Simulation summary

According to isotropic Eliashberg theory in r²SCAN, PbSc3S (space group Cmcm) has a Tc (isotropic Migdal–Eliashberg) of 1.5 K. At the isotropic Eliashberg theory in PBEsol level, ZnNaGe (space group Imm2) shows a Tc (isotropic Migdal–Eliashberg) of 2.8 K. At the isotropic Eliashberg theory in r²SCAN level, Pd4Sc5Si6 (space group Immm) shows a Tc (isotropic Migdal–Eliashberg) of 0.0 K. At the isotropic Eliashberg theory in r²SCAN level, Ti4N5 (space group I4/m) shows a Tc (isotropic Migdal–Eliashberg) of 13.3 K.